Computed values

bismuth telluride [R-3m, no. 166]
functional: PBE+D3
magnetic moment per atom: 0.0 μB/atom

SrYSb [I4/mmm]
functional: r2SCAN+rVV10
remark: the magnetic order is undecided
magnetic moment per atom: 0.2 μB/atom

half-Heusler TiRuSb
functional: DFT-r2SCAN
magnetic moment per atom: 0.3 μB/atom

NaSnTa2S4 [R-3m, no. 166]
functional: optB86b-vdW
magnetic moment per atom: 0.0 μB/atom